Simulation summary

r2SCAN meta-GGA predicts that monoclinic Mn₃Ga₄ (space group C2/m, no. 12) has a ρ × λ (worst axis) of 38.2 ×10⁻¹⁶ Ω m².
r2SCAN meta-GGA gives Y2Rh5SnSi2 (space group P4/mbm) a ρ × λ (worst axis) of 31.2 ×10⁻¹⁶ Ω m².
r2SCAN meta-GGA gives Y3Pt2Al9 (space group Immm) a ρ × λ (worst axis) of 36.4 ×10⁻¹⁶ Ω m².
r2SCAN meta-GGA gives Y2MgZrN (space group P4/mmm) a ρ × λ (worst axis) of 19.1 ×10⁻¹⁶ Ω m².